Computed values

## orthorhombic ordered Ta0.5Nb0.5N in Pmma, no. 51, Zr replacing Nb, substituted fraction x = 1/8
PET-OMAD-S (machine-learned potential) results
energy of substitution: -1.20 eV

## monoclinic FePdSn2Pb2 in C2, no. 5
DFT (PBEsol) results
mass per unit volume: 10.79 g/cm^3
average nearest-neighbor distance: 2.827 angstrom
a-axis lattice constant: 8.717 angstrom
lattice parameter b: 6.634 angstrom
c-axis length: 5.672 angstrom
angle β between the conventional lattice vectors a and c: 130.2 degrees

## scheelite-type lead tungsten oxide, (0 0 1) surface, 11.9 Å thick layer
DFT (PBEsol) results
average nearest-neighbor distance: 1.910 angstrom
extent of the slab's atomic coordinates along the surface normal: 10.66 angstrom
minimum interatomic distance: 1.751 angstrom

## trigonal In2AlP2Sb in P3m1, no. 156, neutral Sb on the P site (site 4 of 4), 36-atom host supercell
DFT (PBE) results
calculated E_gap (HOMO-LUMO): 0.000 eV

## tetragonal Ga2BiSe4 in P4/nnc, no. 126, Zn replacing Ga (site 1 of 2), substituted fraction x = 1/8
r2SCAN meta-GGA results
calculated largest energy gap near the Fermi level: 2.081 eV
calculated E_gap (HOMO-LUMO): 0.000 eV

## hexagonal RhCu in P-6m2, no. 187, (11-20) surface, 5.3 Å thick layer
DFT (PBEsol) results
remark: doubtful
spin polarization ratio near the Fermi energy: -25.03 %
highest spin magnetic moment among all atomic sites: 0.767 Bohr magnetons

## monoclinic dichromium pentafluoride in C2/c, no. 15, neutral Cr vacancy (4-fold site), 28-atom host supercell
HSEsol results
remark: doubtful
calculated largest energy gap near the Fermi level: 2.106 eV

## trigonal LaY in P3m1, no. 156, K replacing La (site 1 of 2), 12.5% K doping
r2SCAN meta-GGA results
density of states within about 0.4 eV of the Fermi energy: 1.480 states/eV per atom

## NaC in I41/acd
DFT-LDA results
remark: doubtful: it includes the strain energy of another functional's geometry
ΔHf: 0.44 eV/atom
expt.: formation enthalpy 4.1 kcal/mol for Na2C2

## rhombohedral InCu3O2 in R-3m, no. 166
DFT (PBEsol) results
a-axis lattice constant: 5.746 angstrom
c-axis length: 9.724 angstrom

## triclinic Hf2SnSiO8 in P-1, no. 2
MACE-MPA-0 (machine-learned potential) results
V/N: 10.5 Å^3/atom

## diamond-cubic Ge in Fd-3m, (001) surface, 8.5 Å film, hydrogen-capped
DFT-LDA results
ionization potential: 4.57 eV